Calculated properties

At the HSEsol level, BeTl$_2$GeTe$_4$ in I$\bar{4}$2m, no. 121 shows an electron band mass of 0.52 m_e. According to vdW-DF2, the (100) surface plane of tantalum tin selenide (Ta$_2$SnSe$_4$) in Imm2, no. 44 (5.1 Å thin film) has a work function of 4.75 eV. According to HSE06, a (110)-oriented intermetallic Y$_3$Rh$_2$In surface in P4/mmm, no. 123 (7.2 Å thin film) has a work function of 3.48 eV. At the BLYP level, fluorine incorporated on the oxygen sublattice (next to 1 Ca and 2 Sn) in potassium calcium tin oxide (K$_2$CaSnO$_4$) in P2/m, no. 10 (substituted fraction x = 1/16) (remark: doubtful: it includes the strain energy of another functional's geometry) shows a substitution energy of -1.04 eV. According to PBEsol, the (10-10) surface of Sc4PtCu2Ga in R-3m (5.3 Å film) has a work function of 3.51 eV. At the PBEsol level, CsCuTiSe3 in P21/m shows a G$_H$ of 19.30 GPa, an isotropic Young's modulus in the Voigt–Reuss–Hill (VRH) scheme of 48.93 GPa, a maximum zone-centre vibrational frequency of the computational cell of 292.4 1/cm, a median optical transition energy of 2.418 eV, a ν$_H$ of 0.267 and a v$_L$ (polycrystal) of 3.373 km/s. At the r2SCAN+rVV10 level, fluorine incorporated on the oxygen sublattice (site 7 of 8) in lanthanum copper tungsten oxide (LaCuW$_2$O$_8$) in P$\bar{1}$, no. 2 (substituted fraction x = 1/16) shows a total magnetization of the cell of 1 Bohr magnetons and a highest spin moment of any atom of 0.396 Bohr magnetons. At the mBJ level, NaCu3ZrTe2S2 in Cmm2 shows an electron band mass of 1.04 m_e. According to r2SCAN, gallium incorporated on the silicon sublattice (5-fold site) in yttrium niobium iridium silicide (Y$_2$NbIr$_4$Si$_3$) in P$\bar{4}$m2, no. 115 (substituted fraction x = 1/12) has a unit-cell parameter a of 4.095 Å, a unit-cell edge length c of 10.38 Å, an average of the 5 shortest interatomic distances from the doping site of 2.500 Å and a ΔV/V (per-atom volumes) of 0.544 %. At the r2SCAN level, silicon incorporated on the carbon sublattice (site 6 of 7) in tantalum niobium vanadium carbide (Ta$_4$Nb$_2$VC$_7$) in R3m, no. 160 (Si doping level: 4.76%) shows a unit-cell parameter a of 3.164 Å, a unit-cell edge length c of 53.92 Å, an average of the 6 shortest interatomic distances from the doping site of 2.441 Å and a ΔV/V (per-atom volumes) of 2.518 %. According to r2SCAN, the neutral boron vacancy (site 3 of 3) in tantalum tungsten boride (Ta$_3$W$_3$B$_4$) in C2, no. 5 (30 atoms per supercell) has a density of states within about 0.4 eV of the Fermi energy of 0.291 states/eV per atom. According to PBEsol, a film with its surfaces parallel to the (10$\bar{1}$1) planes of lanthanum copper phosphide (LaCu$_2$P$_2$) (roughly 12 angstroms thick, using the ordered phase's crystallographic axes) has a unit-cell parameter a of 3.930 Å, a b-axis lattice constant of 14.95 Å, a mean nearest-neighbor separation of 2.419 Å and a thickness d from the bottommost to the topmost atom of 9.553 Å. According to PBEsol, lead incorporated on the tantalum sublattice in barium lanthanum tantalum oxide (Ba$_2$LaTaO$_6$) in C2/m, no. 12 (substituted fraction x = 1/4) has a substitution energy of 9.21 eV. At the r2SCAN level, a (001)-oriented Sr$_3$Si$_2$As$_4$ surface in C2/c, no. 15 (6.2 Å thin film) shows an electron affinity of 2.91 eV. According to PBEsol+DMFT, HfZr2Ti3Sn3 in Amm2 has a calculated E$_{gap}$ of 0.00 eV. According to r2SCAN, intermetallic Mg$_8$ScPt$_6$ in R$\bar{3}$, no. 148 has a cell volume per atom of 18.6 Å³/atom. According to HSE06, the (010) surface plane of potassium gold selenide (KAuSe) in Cmcm, no. 63 (4.1 Å thin film) has a mean nearest-neighbor separation of 2.717 Å, a film thickness measured between the outermost atomic centers of 3.328 Å and a shortest interatomic distance of 2.431 Å. According to HSE06, Ba8Au5Ag in I-4 has a density of states within about 0.4 eV of the Fermi energy of 0.645 states/eV per atom. At the HSE06 level, the (001) surface of LaPd4Sn2 in P42/mnm (10.6 Å film) shows a work function of 4.06 eV. At the MACE-MPA-0 (machine-learned potential) level, the neutral calcium vacancy (site 2 of 2) in barium calcium selenide (BaCa$_3$Se$_4$) in P4/mmm, no. 123 (32-atom cell, μ$_i$ = μ$_i$(pure element)) shows an energy of formation of 4.27 eV. According to r2SCAN+rVV10, a two-dimensional crystal of orthorhombic GeS in Pnma, no. 62 (1L) has an E$_{form}$ of -0.21 eV per atom. At the LDA level, cobalt nickel germanide (CoNi$_7$Ge$_4$) in Pm, no. 6 shows a density of states within about 0.4 eV of the Fermi energy of 0.487 states/eV per atom. At the PBEsol level, cesium calcium selenide (Cs$_2$CaSe$_2$) in Ibam, no. 72 shows a calculated E$_{gap}$ of 2.22 eV. According to PBEsol, the neutral cerium vacancy in double perovskite Sr$_2$CeIrO$_6$ (40 atoms per supercell) (remark: doubtful) has an avg. 1NN radial relaxation around the defect (+ outward, − inward) of 0.122 Å and a maximum displacement of a host atom from its unrelaxed position of 0.413 Å.